Computed values

Task: estimate the r2SCAN+D3(BJ)-ATM result for Cl substituting for O (next to 6 Cd) in Cd4HgO5 [C2/m] (1 in 15).
Answer: density of states within about 0.4 eV of the Fermi level 0.045 states/eV per atom